DFT results

We ran r2SCAN on orthorhombic perovskite ScYO3(100) (terminated by 2 O, with YO beneath) and found that its calculated surface band gap is 3.94 eV.